Computed values

| compound | space group | functional | result |
|---|---|---|---|
| intermetallic La2AgAl3 | P63/mmc | r2SCAN | ρ × λ (worst axis) 23.8 ×10⁻¹⁶ Ω m² |
| intermetallic La2Ag2Zn | C2/m | r2SCAN | ρ × λ (worst axis) 27.4 ×10⁻¹⁶ Ω m²; current spin polarisation P -4 % |